Calculated properties

## Al self-diffusion in bulk fcc Al
DFT-r2SCAN results
remark: this method missed its lab check
E_f(V_Al): 0.74 eV
SIA formation energy of Al: 3.59 eV